In₄P₂AsSb in Pmm2 by GFN1-xTB (tight binding) → atomic volume 29 A^3/atom
Li₃AsTe₄ in I-42m by PBE → atomic volume 31 A^3/atom
TiW₄ in C2/m by EAM (force field) → atomic volume 16 A^3/atom
ordered Ge₀.₂₅Si₀.₇₅O₂ in P2/m, +3% uniaxial strain along [100] by rigid-ion Morse (force field) → atomic volume 9 A^3/atom